Computed values

[HISS+SOC] Pb4Se3Te [Imm2], (100) surface, 9.3 Å film: calculated energy gap = 0.41 eV
[HSE06] Na3CrO4, (100)-oriented slab, slab thickness of about 10 Å, indexed in the ordered cell, O atoms nearest the surface replaced with S (remark: doubtful): calculated energy gap = 1.59 eV
[r²SCAN] LaPdSi [I41md, #109]: calculated energy gap = 0.00 eV
[HSE06] CaIrGaSn [Cmc21, #36]: calculated energy gap = 0.00 eV
[TASK] CdHg4STe4(010) surface [Imm2, #44], slab thickness = 11.3 Å: calculated energy gap = 1.23 eV
[r²SCAN] zincblende barium sulphide: calculated energy gap = 3.07 eV; vs observed: BaS (NaCl structure, Fm-3m): band gap 3.81 eV (2 K, indirect, X-Gamma)
[PBEsol] InAl2As3 [Cc, #9]: calculated energy gap = 1.11 eV
[OFR2] Hf2FeCo3Ni3 [P1, #1]: calculated energy gap = 0.00 eV
[LDA] Pd3AgCu2(10-10) surface [P-3m1, #164], slab thickness = 7.1 Å: calculated energy gap = 0.00 eV
[optB88-vdW] Ru2GeSn(110) surface [P4/mmm, #123], slab thickness = 4.4 Å: calculated energy gap = 0.00 eV
[HISS] Ga2AlNP2(100) surface [I-4m2, #119], slab thickness = 3.6 Å: calculated energy gap = 2.53 eV
[BEEF-vdW] ZrTiGe [I4/mmm], (001) surface, 14.8 Å film: calculated energy gap = 0.00 eV
[PBEsol] AgCuHgSiS4 [I-4], (100) surface, 8.3 Å film (remark: doubtful: the gap is so narrow that the bands may be crossed or inverted): calculated energy gap = 0.06 eV
[HSE06] Sc3Zn4SnSi [P-6]: calculated energy gap = 0.00 eV
[HISS] Ti2Ru5Al3 [P2/m], (110) surface, 5.5 Å film: calculated energy gap = 0.00 eV
[r²SCAN] WIr3, (100)-oriented slab, ~9 Å thick ({0001} of the parent hexagonal lattice), outermost Ir replaced by Rh: calculated energy gap = 0.00 eV
[HSE03] Pd2Al [Pnma], (001) surface, 11.7 Å film: calculated energy gap = 0.00 eV
[r²SCAN] Nb4CuGaC2(11-20) surface [P-6m2, #187], slab thickness = 7.8 Å: calculated energy gap = 0.00 eV
[N12] ScZrTi2P2 [I4mm]: calculated energy gap = 0.00 eV
[PBEsol] HfTiNi2(11-20) surface [R-3m, #166], slab thickness = 4.1 Å: calculated energy gap = 0.00 eV
[r2SCAN-L] Mo3W3Si2 [R32, #155]: calculated energy gap = 0.00 eV
[HSE06] FeCo3Pd2 [P-3m1]: calculated energy gap = 0.00 eV
[r²SCAN] CsRb4I5 [Immm]: calculated energy gap = 4.43 eV
[PBEsol] MgSc5Se6 [C2/m, #12]: calculated energy gap = 0.00 eV